Compound	Space group	System	Method	Remark	Result
W2C	P-31m, No. 162	V_W–H complex, 3 W and 1 C around the hydrogen atom	r2SCAN+rVV10 on rescaled r2SCAN geometries	not checked against measurements	binding energy of interstitial H to the vacancy (positive if they attract, without zero-point energy) 0.70 eV; binding energy of interstitial H to the vacancy (positive if they attract, with zero-point energy from r2SCAN) 0.62 eV
argutite (GeO2)	-	Sn atom occupying a Ge lattice site (Sn_Ge), neutral defects, 1 × 10²⁰ cm⁻³, directionally averaged	PBEsol (partly with r2SCAN force constants) + T-matrix and Boltzmann transport	the same calculation in r2SCAN missed its lab check	lattice thermal conductivity at 200 K 63.3 W/(m K); lattice thermal conductivity at 400 K 28.3 W/(m K); lattice thermal conductivity at 600 K 18.3 W/(m K)
wurtzite GaN(0001) slab between two MoSi2(110) contacts held at equal potential	-	8 cation planes thick, tetragonal MoSi2 strained to fit the film, single domain	r2SCAN+rVV10	not checked against measurements; the electrode is strained by up to 5.8%; an electrode reconstructed; an interface reacted	out-of-plane polarization in the film's middle as a share of the bulk's 101 %
rutile SnO2	P42/mnm, No. 136	W atom occupying a Sn lattice site (W_Sn), charge +2, defect conc. 1E20 cm-3, w/o free-carrier scattering	PBEsol (partly with r2SCAN force constants) + T-matrix and Boltzmann transport	the same calculation in r2SCAN missed its lab check on dopants that give free carriers; the defect's scattering is probably a little low; the change in the bonds probably reaches beyond the atoms calculated	lattice thermal conductivity at 300 K (perpendicular to c) 23.7 W/(m K); lattice thermal conductivity at 300 K (along c) 33.4 W/(m K)